Computed values

1. GaInCdSe₂Te₂ (#5): LDA (remark: doubtful: it includes the strain energy of another functional's geometry) formation energy per atom -0.40 eV atom⁻¹
2. GaZn₃InSe₆ (#160): rVV10 (remark: without LO-TO splitting) maximum zone-center phonon frequency (no LO-TO splitting) 245 cm^-1